According to DFT (LDA), a free-standing 2D crystal of AgF12P2 (remark: doubtful: the average over energy may be far from the value at the Fermi level itself, and can even change the other way) has a DOS within ~0.4 eV of E_F of 0.220 states/eV per atom. At the DFT-PBEsol level, PtSc2Sn in P21/m (remark: doubtful: the average over energy may be far from the value at the Fermi level itself, and can even change the other way) shows a DOS within ~0.4 eV of E_F of 0.483 states/eV per atom. According to HSEsol, a neutral Co-on-Pt antisite defect in Co4Fe3Pt in I4/mmm (supercell of 32 atoms) has a DOS within ~0.4 eV of E_F of 0.319 states/eV per atom, a spin polarization near E_F of -30.54 %, a net μ_spin per cell of 70.51 Bohr magnetons and a maximum local spin moment of 3.402 Bohr magnetons. According to r²SCAN+rVV10, FeGe2In3Sc3 in P31m has a DOS within ~0.4 eV of E_F of 0.387 states/eV per atom. According to DFT (r2SCAN), Ni4Re in I4/m has a DOS within ~0.4 eV of E_F of 0.814 states/eV per atom. At the DFT (r2SCAN) level, Al2CrCuIr2Zr2 in P-4m2 shows a DOS within ~0.4 eV of E_F of 0.301 states/eV per atom, a spin polarization near E_F of 50.37 % and a maximum local spin moment of 3.321 Bohr magnetons. According to rVV10, S-site Te (next to 2 Mo and 1 Ta) in MoNbS8Ta2 in Pmm2 (substituted fraction x = 1/16) has a DOS within ~0.4 eV of E_F of 0.594 states/eV per atom. According to hybrid DFT (HSE06), F-site O (2-fold site) in AgBF5 in P4/n (10% O doping) has a DOS within ~0.4 eV of E_F of 0.208 states/eV per atom. According to rVV10, a neutral S vacancy (site 4 of 6) in Hf3S6Te4Zr2 in P1 (supercell of 30 atoms) (remark: doubtful: it relaxed to a cell whose proportions differ from the given one's by over 8%) has a DOS within ~0.4 eV of E_F of 0.417 states/eV per atom. According to hybrid DFT (HSE06), Ag-site Li in AgCu2GaSc4 in R-3m (substituted fraction x = 1/4) has a DOS within ~0.4 eV of E_F of 0.574 states/eV per atom. According to hybrid DFT (HSE06), AgGaZn in P3m1 (remark: doubtful) has a DOS within ~0.4 eV of E_F of 0.307 states/eV per atom. According to hybrid DFT (HSE06), AuSb in Pnma has a DOS within ~0.4 eV of E_F of 0.311 states/eV per atom. According to DFT (r2SCAN), Cu2Ga4VZr in P4mm (remark: doubtful: the cells may be in different spin or electronic states, so their differences needn't come from the stated change) has a DOS within ~0.4 eV of E_F of 0.512 states/eV per atom. At the rev-vdW-DF2 level, Se4TaW in Pmma shows a DOS within ~0.4 eV of E_F of 0.497 states/eV per atom. At the WC level, a neutral Sc vacancy (3-fold site) in Sc4SeS2 in R-3m (28-atom cell) shows a DOS within ~0.4 eV of E_F of 0.679 states/eV per atom. At the DFT-PBEsol level, a neutral Co-on-Zr antisite defect in Co7Ge6Zr4 in Im-3m (supercell of 34 atoms) shows a DOS within ~0.4 eV of E_F of 0.599 states/eV per atom, a spin polarization near E_F of -8.17 %, a net μ_spin per cell of 1.802 Bohr magnetons and a maximum local spin moment of 1.381 Bohr magnetons. According to DFT-PBEsol, Ni substituting for Pt in PtAu in R-3m (1 in 16) has a DOS within ~0.4 eV of E_F of 0.726 states/eV per atom. At the DFT (r2SCAN) level, a neutral Cu vacancy (site 2 of 2) in Cu2NiSr in R3m (supercell of 32 atoms) shows a DOS within ~0.4 eV of E_F of 0.513 states/eV per atom. At the r²SCAN+D3(BJ) level, Pt2GeSi2 in P-1 shows a DOS within ~0.4 eV of E_F of 0.291 states/eV per atom. According to r²SCAN+SOC, Co6Ge2Sc3U in P3m1 has a DOS within ~0.4 eV of E_F of 0.985 states/eV per atom. At the OFR2 level, neutral C at an interstitial site in Co3Mo4 in Cmmm (supercell of 28 atoms) shows a DOS within ~0.4 eV of E_F of 0.963 states/eV per atom. According to r²SCAN+rVV10, In-site Al in FeIn2Y6 in P-62m (substituted fraction x = 1/6) has a DOS within ~0.4 eV of E_F of 0.823 states/eV per atom, a spin polarization near E_F of 24.73 %, a net μ_spin per cell of 4.035 Bohr magnetons and a maximum local spin moment of 2.647 Bohr magnetons. According to hybrid DFT (HSE06), CaInMgSc in F-43m has a DOS within ~0.4 eV of E_F of 0.490 states/eV per atom. At the hybrid DFT (HSE06) level, Al-site Pb (next to 3 Co) in Al3CoCu in R3m (substituted fraction x = 1/21) shows a DOS within ~0.4 eV of E_F of 0.293 states/eV per atom, a spin polarization near E_F of -13.33 %, a net μ_spin per cell of 11.88 Bohr magnetons and a maximum local spin moment of 1.845 Bohr magnetons.